Computed values

Compound  Space group  Theory  Result
hexagonal W3MoTe2Se6  P-6m2  r²SCAN+rVV10  shortest Mo–Se distance 2.54 Å; shortest W–Se distance 2.54 Å; shortest W–Te distance 2.70 Å
trigonal NiRh2Zn3  P-3m1  r2SCAN  shortest Rh–Zn distance 2.51 Å; shortest Ni–Zn distance 2.52 Å
cubic TiVMoCo  F-43m  r2SCAN  shortest Ti–Mo distance 2.60 Å; shortest V–Co distance 2.60 Å; shortest V–Mo distance 2.60 Å
cubic Co5PtS8  F-43m  r2SCAN  shortest Co–S distance 2.23 Å; shortest Pt–S distance 2.29 Å
trigonal YbMn2Sb2  P-3m1  r²SCAN+rVV10  shortest Mn–Sb distance 2.71 Å; shortest Yb–Sb distance 3.14 Å
rhombohedral La8Te4SeS3  R-3m  r²SCAN+rVV10  shortest La–S distance 2.93 Å; shortest La–Se distance 3.00 Å; shortest La–Te distance 3.21 Å
tetragonal NiPd2Pt5  I4/mmm  r2SCAN  shortest Ni–Pt distance 2.71 Å; closest Pt–Pt contact distance 2.71 Å; closest Pd–Pd contact distance 2.75 Å
C24H16FeN10Se2  P-1  r²SCAN+rVV10  shortest C–H distance 1.08 Å; shortest C–N distance 1.17 Å; closest N–N contact distance 1.31 Å; shortest C–Se distance 1.78 Å; shortest Fe–N distance 1.91 Å
K2USn2S6  C2/m  r²SCAN+rVV10  shortest U–S distance 2.55 Å; shortest Sn–S distance 2.78 Å; shortest K–S distance 3.18 Å
Yb5Ru19P12  P-62m  r2SCAN  shortest Ru–P distance 2.25 Å; shortest Yb–P distance 2.96 Å; shortest Yb–Ru distance 3.01 Å
rhombohedral Ni2CuAl4  R-3m  r2SCAN  shortest Ni–Al distance 2.42 Å; shortest Cu–Al distance 2.53 Å
tetragonal Ti4Fe3Pd  P4/mmm  r2SCAN  shortest Ti–Fe distance 2.59 Å; shortest Ti–Pd distance 2.67 Å